Calculated properties

Task: estimate the r2SCAN result for orthorhombic ordered Ge0.875Si0.125 (Amm2) (remark: without LO-TO splitting).
Answer: ω_max(Γ) 395 cm⁻¹

Task: estimate the LDA result for trigonal MnZnAsF (P3m1) (at 6 GPa).
Answer: magnetic moment 1.14 μB per atom

Task: estimate the r2SCAN result for cinnabar HgTe (+0.5% biaxial strain in the (0001) plane).
Answer: softest optical mode frequency at q = 0 (negative if unstable) 21.11 cm⁻¹

Task: estimate the PBEsol result for monoclinic ordered ZnSe0.25S0.25Te0.5 (P2/m).
Answer: Voigt–Reuss–Hill shear modulus 32.66 GPa, Hill Young's modulus E_H 85.55 GPa, Poisson's ratio (Voigt–Reuss–Hill average) 0.310, polycrystalline longitudinal sound velocity 4.241 km s⁻¹, shear sound speed (polycrystalline) 2.227 km s⁻¹ and Debye temperature Θ_D from the average sound velocity 274.1 K

Task: estimate the PBE result for monoclinic Co4NiSi10 (C2/m).
Answer: DOS within ~0.4 eV of E_F 0.289 states/eV per atom

Q: What does MS2 give for rhombohedral ordered Ga0.5Al0.5Sb0.5As0.5 (R3m)?
A: The directionally averaged hole effective mass (harmonic mean) is 0.151 m0.

Task: estimate the PBEsol result for Ta6NbC7 (Immm).
Answer: calculated energy band gap 0.00 eV

Task: estimate the rVV10 result for NbPt3S4Se4 (P2/m).
Answer: atomic volume 21.2 Å³ per atom